{"compound": "methylated amorphous SiO2 (a model of SiOCH), with 2.8 Si-CH3 and 1.4 OH per nm²", "system": "reaction O-H* + MoCl5 → O-MoCl4* + HCl, 1.45 nm² cell, gas at 10 Pa", "method": "transition-state theory on r²SCAN+rVV10", "remark": "this method missed its lab check on sticking probabilities; one patch of a glass that a learned potential made; the slab may have a lower form", "log₁₀ of the net reaction rate per surface site (s⁻¹) at 150 °C, side reactions ignored": 1.3, "log₁₀ of the net reaction rate per surface site (s⁻¹) at 250 °C, side reactions ignored": 0.8, "log₁₀ of the net reaction rate per surface site (s⁻¹) at 350 °C, side reactions ignored": 0.5, "log₁₀ of the net reaction rate per surface site (s⁻¹) at 450 °C, side reactions ignored": 0.3}
{"compound": "amorphous Si3N4, surface groups: 4.3 NH2/nm² + 4.3 NH/nm²", "system": "reaction [C6H3N3]H* + RuO4 → [C6H3N3]ORuO2(OH)* at a full inhibitor layer of benzotriazole (bound by benzotriazole + NH2* → C6H4N3* + NH3; 3.4 per nm²), less one molecule per cell,, supercell area 1.16 nm², p_gas = 10 Pa", "method": "transition-state theory on optB88-vdW//r²SCAN+rVV10", "remark": "not checked against measurements; its edge-sharing tetrahedra may be unusually reactive; one patch of a glass that a learned potential made; the slab has a lower form; with estimated vibrations", "log₁₀ of the net reaction rate per surface site (s⁻¹) at 150 °C, side reactions ignored": -3.6, "log₁₀ of the net reaction rate per surface site (s⁻¹) at 250 °C, side reactions ignored": -2.8, "log₁₀ of the net reaction rate per surface site (s⁻¹) at 350 °C, side reactions ignored": -2.5}
{"compound": "bare W(110) slab", "system": "reaction [C5H7O2]* + MoCl5 → Cl* + [C5H7O2]MoCl4* at a full inhibitor layer of acetylacetone (enol) (bound by Hacac → C5H7O2* + ½ H2; 2.7 per nm²), supercell area 1.48 nm², p_gas = 10 Pa", "method": "transition-state theory on r²SCAN+rVV10", "remark": "not checked against measurements; a lower path may exist; from a constrained structure, not a true saddle; other bonds change too; the product can fall back, so it assumes a further step that takes 1 s; the top may be a constrained point on the way into the layer; with estimated vibrations", "log₁₀ of the net reaction rate per surface site (s⁻¹) at 250 °C, side reactions ignored": 3.2, "log₁₀ of the net reaction rate per surface site (s⁻¹) at 400 °C, side reactions ignored": 0.3, "log₁₀ of the net reaction rate per surface site (s⁻¹) at 550 °C, side reactions ignored": -2.2}
{"compound": "a-HfO2 (6.7 OH/nm²)", "system": "reaction O-H* + HfCp2Me2 → O-Hf(C5H5)2Me* + CH4 (HfCp2Me2 = bis(cyclopentadienyl)dimethylhafnium) at a full inhibitor layer of acetic acid (bound by AcOH + OH* → C2H3O2* + H2O; 6.7 per nm²), less one molecule per cell,, supercell area 1.19 nm², p_gas = 10 Pa", "method": "transition-state theory on r²SCAN+rVV10", "remark": "not checked against measurements; a surface atom is drawn up, over an unknown barrier; an unconfirmed saddle; one patch of a glass that a learned potential made; with estimated vibrations", "log₁₀ of the net reaction rate per surface site (s⁻¹) at 150 °C, side reactions ignored": -10.0, "log₁₀ of the net reaction rate per surface site (s⁻¹) at 250 °C, side reactions ignored": -8.5, "log₁₀ of the net reaction rate per surface site (s⁻¹) at 350 °C, side reactions ignored": -7.5}
{"compound": "bare Cu(111) slab", "system": "reaction [C5H7O2]* + Hf(NEtMe)4 → NEtMe* + [C5H7O2]Hf(NEtMe)3* (Hf(NEtMe)4 = tetrakis(ethylmethylamido)hafnium) at a full inhibitor layer of acetylacetone (enol) (bound by Hacac → C5H7O2* + ½ H2; 2.7 per nm²), less one molecule per cell,, supercell area 1.48 nm², p_gas = 10 Pa", "method": "transition-state theory on r²SCAN+rVV10", "remark": "not checked against measurements; a product has no bond to the surface, and might desorb; from a constrained structure, not a true saddle; the product can fall back, so it assumes a further step that takes 1 s; with estimated vibrations", "log₁₀ of the net reaction rate per surface site (s⁻¹) at 150 °C, side reactions ignored": 4.1, "log₁₀ of the net reaction rate per surface site (s⁻¹) at 250 °C, side reactions ignored": 2.3, "log₁₀ of the net reaction rate per surface site (s⁻¹) at 350 °C, side reactions ignored": -0.7}
{"compound": "a-Al2O3 (7.2 OH/nm²)", "system": "reaction [C4H9O3P]H* + MoCl5 → [C4H9O3P]MoCl4* + HCl at a full inhibitor layer of butylphosphonic acid (bound by BuPO3H2 + OH* → PC4H10O3* + H2O; 5.4 per nm²), less one molecule per cell,, supercell area 1.11 nm², p_gas = 10 Pa", "method": "transition-state theory on r²SCAN+rVV10", "remark": "not checked against measurements; a chelated product may be lower; from a constrained structure, not a true saddle; one patch of a glass that a learned potential made; the reference layer relaxed to a lower form; the slab has a lower form; the true top may be higher; with estimated vibrations", "log₁₀ of the net reaction rate per surface site (s⁻¹) at 250 °C, side reactions ignored": 4.0, "log₁₀ of the net reaction rate per surface site (s⁻¹) at 400 °C, side reactions ignored": 3.0, "log₁₀ of the net reaction rate per surface site (s⁻¹) at 550 °C, side reactions ignored": 2.0}
{"compound": "bare Ru(0001)", "system": "reaction [C4H10O3P]H* + Ru(EtCp)2 → [C4H10O3P]Ru(EtCp)* + EtCpH (Ru(EtCp)2 = bis(ethylcyclopentadienyl)ruthenium) at a full inhibitor layer of butylphosphonic acid (bound by BuPO3H2 → PC4H10O3* + ½ H2; 5.7 per nm²), less one molecule per cell,, 1.57 nm² cell, gas at 10 Pa", "method": "transition-state theory on r²SCAN+rVV10", "remark": "not checked against measurements; from a constrained structure, not a true saddle; the final products' energy is unknown; the reference layer relaxed to a lower form; with estimated vibrations", "log₁₀ of the net reaction rate per surface site (s⁻¹) at 150 °C, side reactions ignored": -39.4, "log₁₀ of the net reaction rate per surface site (s⁻¹) at 250 °C, side reactions ignored": -32.2, "log₁₀ of the net reaction rate per surface site (s⁻¹) at 350 °C, side reactions ignored": -27.2}
{"compound": "bare TiN(100)", "system": "reaction Ru(chd)(CO)3 → Ru(chd)(CO)2* + CO* (Ru(chd)(CO)3 = tricarbonyl(1,3-cyclohexadiene)ruthenium) at a full inhibitor layer of pyridine (bound by pyridine → C5H4N* + ½ H2; 4.5 per nm²), 1.78 nm² cell, gas at 10 Pa", "method": "transition-state theory on r²SCAN+rVV10", "remark": "not checked against measurements; a by-product's leaving isn't counted; a higher saddle may lie on the way; from a constrained structure, not a true saddle; its electronic state is in doubt; the product can fall back, so it assumes a further step that takes 1 s; with estimated vibrations", "log₁₀ of the net reaction rate per surface site (s⁻¹) at 150 °C, side reactions ignored": -27.8, "log₁₀ of the net reaction rate per surface site (s⁻¹) at 250 °C, side reactions ignored": -25.4, "log₁₀ of the net reaction rate per surface site (s⁻¹) at 350 °C, side reactions ignored": -23.8}
{"compound": "a-TiO2 (4.1 OH/nm²)", "system": "reaction Ru(tmm)(CO)3 → Ru(tmm)(CO)2* + CO (Ru(tmm)(CO)3 = tricarbonyl(trimethylenemethane)ruthenium) at a full inhibitor layer of bis(dimethylamino)dimethylsilane (bound by SiMe2(NMe2)2 + H* → SiC4H12N* + C2H7N; 2.0 per nm²), less one molecule per cell,, supercell area 1.46 nm², p_gas = 10 Pa", "method": "transition-state theory on r²SCAN+rVV10", "remark": "not checked against measurements; one patch of a glass that a learned potential made; with estimated vibrations", "log₁₀ of the net reaction rate per surface site (s⁻¹) at 150 °C, side reactions ignored": -13.2, "log₁₀ of the net reaction rate per surface site (s⁻¹) at 250 °C, side reactions ignored": -10.8, "log₁₀ of the net reaction rate per surface site (s⁻¹) at 350 °C, side reactions ignored": -9.2}
{"compound": "amorphous WO3 with 4.1 OH per nm² (a model of tungsten's native oxide)", "system": "reaction C3H9OSi* + H2 → C3H10OSi + H* at a full inhibitor layer of (dimethylamino)trimethylsilane (bound by SiMe3(NMe2) + H* → SiC3H9* + C2H7N; 2.7 per nm²), 1.46 nm² cell, gas at 10 Pa", "method": "transition-state theory on optB88-vdW//r²SCAN+rVV10", "remark": "r2SCAN+rVV10 missed its lab check on layers' densities and losses; one patch of a glass that a learned potential made; the loss may only thin the layer; with estimated vibrations", "log₁₀ of the net reaction rate per surface site (s⁻¹) at 150 °C, side reactions ignored": -25.3, "log₁₀ of the net reaction rate per surface site (s⁻¹) at 250 °C, side reactions ignored": -20.1, "log₁₀ of the net reaction rate per surface site (s⁻¹) at 350 °C, side reactions ignored": -16.5, "log₁₀ of the net reaction rate per surface site (s⁻¹) at 450 °C, side reactions ignored": -13.9}